First-principles data

a-InGaZnO4 cooled at a rate of 270 × 10¹² K/s, Ga atom (neighbours O at 1.87, 1.87 and 1.87 Å; H at 1.53 Å; nearest metal Zn at 3.02 Å; 1.53 Å from the defect) at an O vacancy holding one H (charge +1; as H on metal; the missing O was bonded to 1 In and 3 Zn; nearest metals Zn at 1.9 Å, Zn at 2.3 Å, In at 2.6 Å, Zn at 2.9 Å and Ga at 3.2 Å)
functional: HSE06 ΔSCF on r²SCAN geometries
remark: not checked against measurements; a learned potential made the glass; includes a lasting rearrangement of the glass; without the cell's charged background, about 0.2 eV higher per unit of positive charge
Ga 2p core-level shift (CLS) from the mean Ga binding energy in the pristine film: -0.81 eV

the reaction Al(CH3)2* + MoF5* → Al(CH3)2F* + MoF4* on Mo(110)
functional: harmonic transition-state theory on RPBE//rev-vdW-DF2
remark: a pose with a barely broken bond is lower; only an estimate, as no saddle converged
log₁₀(k_−1/s⁻¹), reverse step, per site with θ = 1 for each reacting adsorbate, T = 300 °C: 3.3

β-Si3N4(0001) with 6.0 NH2 and 6.0 NH per nm², band of the N-H stretch of weakly hydrogen-bonded NH bonded to two Si (one mode per cell) at the reacting site before the step N-MoF5* + NH3 → N-MoF4(NH2)* + HF (earlier: MoF6 binds at N-H and loses F as HF; one surface proton had also moved), 1.5 nm² cell
functional: rev-vdW-DF2
average length of the stretching bonds: 1.034 Å

gas-phase conversion of Ta(CH3)3Cl2 to Ta(SiH3)(CH3)3Cl via silylation by Si2H6 with release of SiH3Cl
functional: PBE0-D3(BJ)//ωB97X-D3(BJ)
remark: not checked against measurements
enthalpy of reaction at 298 K: 92.0 kJ mol⁻¹

the reaction RhH(PF3)4* → RhH(PF3)3* + PF3* on Si-terminated MnP-type RhSi(011) (axes b < a < c)
functional: optB88-vdW//rev-vdW-DF2
remark: this method puts whole depositions too far uphill
ΔE_rxn (species adsorbed separately): -2.16 eV

Al3Sc(111) slab with one N atom substituted at the Al site 2.5 Å below its Al/Sc-terminated surface, N moves off-site on relaxation
functional: RPBE on rescaled rev-vdW-DF2 geometries
remark: the same calculation in rev-vdW-DF2 missed its lab check on pure metals
ΔE for host + NH3(g) → host with N in place of one Al + 3/2 H2(g) + Al(s): 1.21 eV
ΔE_seg (this site minus the equivalent site at 4.9 Å depth): -0.09 eV

single Cd atom on defective monolayer h-BN (free-standing, single B vacancy)
functional: rev-vdW-DF2 on r²SCAN+rVV10 geometries
remark: not checked against measurements; leaving the opening costs more
out-of-plane migration barrier through the layer from the landing site: 1.71 eV

elementary step CH3CH2O* + * → CH3CHO* + H* on Ru(0001)
functional: harmonic transition-state theory on optB88-vdW//rev-vdW-DF2
remark: the same calculation in rev-vdW-DF2 missed its lab check on barriers
log10 k_fwd (s⁻¹) at 200 °C: 5.5
log10 k_fwd (s⁻¹) at 300 °C: 6.8
log10 k_fwd (s⁻¹) at 400 °C: 7.7
log₁₀(k_−1/s⁻¹), reverse step, per site with θ = 1 for each reacting adsorbate, T = 300 °C: 6.8

amorphous InGaZnO_x (In/Ga/Zn molar ratio 5/1/6), H atom (neighbours In at 1.86 Å (which has 5 O), Zn at 1.87 Å (4 O); nearest O at 2.33 and 2.53 Å) at interstitial H (charge -1; as H on metal; nearest metals In at 1.9 Å, Zn at 1.9 Å, Zn at 2.4 Å, In at 2.5 Å and Ga at 3.2 Å)
functional: LAK on r²SCAN geometries
remark: such values missed their lab check, which had only other elements; a learned potential made the glass; usually not the lowest form at this charge
²H C_Q: 0.053 MHz
quadrupole asymmetry parameter η: 0.20

NH3 on Ru/Si-terminated RuSi(110) (CsCl prototype)
functional: optB88-vdW//rev-vdW-DF2
remark: the same calculation in rev-vdW-DF2 missed its lab check
adsorption energy E_ads (negative = bound): -0.96 eV

fluorinated wurtzite ZnO(10-10) with 11.9 F/nm², reaction Zn* + PMe3(g) → Zn(PMe3)* at a top Zn atom (originally bonded to 4 F and 1 O), A = 1.34 nm² per surface cell
functional: RPBE//r²SCAN+rVV10
remark: not checked against measurements; a state may be metastable; the surface is metastable, as it has a lower form
reaction energy of the ligand's uptake: 0.20 eV

amorphous Ta2O5 surface bearing 4.7 OH groups per nm², reaction [C4H9O3P]H* + Hf(NMe2)4 → [C4H9O3P]Hf(NMe2)3* + HNMe2 (Hf(NMe2)4 = tetrakis(dimethylamido)hafnium) at a full inhibitor layer of butylphosphonic acid (bound by BuPO3H2 + OH* → PC4H10O3* + H2O; 4.7 per nm²), less one molecule per cell,, supercell area 1.27 nm², p_gas = 10 Pa
functional: transition-state theory on HSE06-D3(BJ)//r²SCAN+rVV10
remark: not checked against measurements; one patch of a glass that a learned potential made; the reference layer relaxed to a lower form; the slab has a lower form; with estimated vibrations
log10[k(250 °C)/s⁻¹] for the adsorbed precursor state reacting: 11.0
log10 of the rate constant of the reverse reaction in s⁻¹ at 250 °C: 3.7
Arrhenius activation energy of the gaseous product's desorption step, 250 °C: 0.36 eV
log10 k in s⁻¹ for the product desorption step at 250 °C: 12.6
log10 γ (γ = reaction probability per collision) at 250 °C: -0.7